Calculated properties

We ran DFT-LDA on the point defect Ge_{As} in BaTiAs2O8 in C2/m, No. 12 (1 in 8) (remark: doubtful) and found that its calculated widest gap near the Fermi level is 2.445 eV. We ran rVV10 on Ge substituting for Ta (13-fold site) in Ta2Se in P4/nmm (12.5% Ge) and found that its density of states within about 0.4 eV of the Fermi level is 0.554 states/eV per atom. When the point defect V_{N}^× (site 1 of 2) in YSc2Ga3N6 in C2/m, No. 12 (36-atom cell) is calculated with hybrid DFT (HSE06), the calculated widest gap near the Fermi level is 1.321 eV and the calculated gap between filled and empty levels is 0.000 eV. We ran hybrid DFT (HSE06) on the point defect Sb_{Pb} (next to 1 S and 5 Te) in Pb6STe5 in P-1, No. 2 (1 in 12) and found that its calculated widest gap near the Fermi level is 1.008 eV and its calculated gap between filled and empty levels is 0.000 eV. We ran DFT (r2SCAN) on the point defect K_{Ba} in NaBa4B3N6 in Im-3m, No. 229 (1 in 16) (remark: doubtful: the moment doesn't fit the electron count, so bands are partly filled on this k-mesh) and found that its net spin moment of the cell is 0.684 μB and its largest spin moment on one atom is 0.018 μB. We ran DFT (r2SCAN) on TlGaO2 in Ima2 and found that its hole mass (harmonic mean over directions) is 1.390 m_e. We ran DFT-LDA on the point defect V_{Ir}^× (8-fold site) in Ir2Ni3Cu3Al8 in P4mm, No. 99 (32-atom cell, from the pure elements) (remark: doubtful: it includes the strain energy of another functional's geometry) and found that its formation energy is 2.0 eV. We ran MS-PBEl on the point defect Cu_{Co} in V6RuCo in Pm-3, No. 200 (1 in 4) (remark: doubtful: it includes the strain energy of another functional's geometry) and found that its substitution energy is 0.8 eV. We ran DFT (PBEsol) on TaTi3Co12 in Immm, No. 71 and found that its magnetic moment is 0.7 μB per atom. We ran DFT (PBEsol) on the point defect V_{Rh}^× in Rh2ZnIn5 in P42/m, No. 84 (32-atom cell, from the pure elements) and found that its formation energy is 1.7 eV. When a (110) slab of MgZrPtAg in F-43m, No. 216 (7.0 Å film) is calculated with HSE12s, the density of states within about 0.2 eV of the Fermi level is 0.570 states/eV per atom. When InAl2P2Sb in I-4m2, No. 119 is calculated with GW (G₀W₀@r2SCAN), the calculated smallest direct gap is 1.674 eV.